r2SCAN+rVV10 predicts that a slab model of the orthorhombic Pca21 Hf0.5Zr0.5O2 (010) surface (free-standing, 6 cation layers) (c as the polar axis, Hf layers alternating with Zr layers, each surface carrying 1 adsorbed HF per 27 Å²) (remark: not checked against measurements; sensitive to the arrangement of H; the k-mesh can miss a band edge) has an ionization energy averaged over both surfaces of 8.21 eV, an electron affinity averaged over both surfaces of 3.75 eV and a computed band gap (counting any surface states) of 4.47 eV.

HSE06 on r2SCAN+rVV10 geometries predicts that a slab model of the orthorhombic Pca21 HfO2 (001) surface (free-standing, 8 cation layers) (polarization along c, 1 OH⁻ adsorbed on the positive surface and 1 H⁺ on the negative surface per 26 Å² cell) (remark: not checked against measurements; sensitive to the arrangement of H; the k-mesh can miss a band edge) has an ionization potential (IP) on the positive-polarization side of 7.54 eV, an IP (P⁻ surface) of 7.13 eV, an electron affinity (positive polarization face) of 2.52 eV, a P− surface electron affinity of 2.11 eV and a computed band gap (counting any surface states) of 5.02 eV.

HSE06 on r2SCAN+rVV10 geometries gives a slab model of the orthorhombic Pca21 ZrO2 (001) surface (free-standing, 6 cation layers) (polar axis along c, under -3% biaxial strain, 1 OH⁻ adsorbed on the positive surface and 1 H⁺ on the negative surface per 25 Å² cell) (remark: this method missed its lab check; sensitive to the arrangement of H; the k-mesh can miss a band edge) an IE from the bulk valence band edge (P⁺ face) of 7.35 eV and a bulk-referenced IP on the negative side of the polarization of 8.05 eV.